{"formula": "thermal ALD of iridium on Ir(211) from (1,5-cyclooctadiene)(cyclopentadienyl)iridium and NH3", "case": "doses: 10 Pa for 2 s then 100 Pa for 10 s, with 5 s purges, cod: 1,5-cyclooctadiene", "xc": "a mean-field microkinetic model on rev-vdW-DF2 (worse than guessing on published processes)", "remark": "this model missed its lab check; every site acts as a step edge in the model; the model has no sink for the precursor's carbon, so any that stays limits growth; self-limited growth, with solid C favoured", "net growth per cycle (GPC) of Ir at 300 °C [atoms/nm²]": 0.31}
{"formula": "thermal ALD of IrSi on Si-terminated IrSi(011) (axes b < a < c) from Ir(acac)3, then SiCl4, then H2", "case": "doses: 10 Pa for 2 s then 100 Pa for 10 s then 100 Pa for 10 s, with 5 s purges, acac: acetylacetonate", "xc": "a mean-field microkinetic model on optB88-vdW//rev-vdW-DF2 (worse than guessing on published processes)", "remark": "this model missed its lab check; growth from the precursor alone may be false; the model has no sink for the precursor's carbon, so any that stays limits growth; self-limited growth, off the film's composition", "net growth per cycle (GPC) of Ir at 300 °C [atoms/nm²]": 1.7, "net growth per cycle (GPC) of Si at 300 °C [atoms/nm²]": 0.24}